* hexagonal SiC [P63mc], F_C at the C core of the basal-plane 90° Shockley partial dislocation, 4H polytype, Burgers vector 1/3⟨1-100⟩, line along ⟨11-20⟩, glide plane (0001), core structure: glide set, with the single-period reconstruction, one defect per 12.3 Å of line: HSE06 on r2SCAN geometries (remark: not checked against measurements) equilibrium charge state q at the dislocation core for E_F = E_VBM + E_g/2 1 e, most stable charge state in the bulk with the Fermi level at mid-gap 1 e
* cubic Si [Fd-3m], undissociated screw dislocation with interstitial Cl at its core,, Burgers vector 1/2⟨110⟩, line along ⟨110⟩, core structure: glide set, reconstructed with a double period, one defect per 15.4 Å of line: HSE06 on r2SCAN geometries (remark: not checked against measurements) equilibrium charge state q at the dislocation core for E_F = E_VBM + E_g/2 1 e, most stable charge state in the bulk with the Fermi level at mid-gap 1 e, charge transition level ε(+1/0) in the bulk, relative to the VBM 1.10 eV